Sc6Ti21C26 [Fm-3m]; r2SCAN; E<sub>f</sub>: -0.85 eV/atom
RuPd [No. 129]; r2SCAN; incompressibility: 236 GPa
Ge<sub>3</sub>As<sub>2</sub>Te<sub>6</sub> [No. 8]; HSE06; calculated E<sub>gap</sub>: 0.32 eV
PbPd<sub>7</sub>BrF<sub>15</sub> [No. 146]; r2SCAN0; calculated density: 6.63 g/cc; signed distance to the hull of all other phases (positive above): 57 meV/atom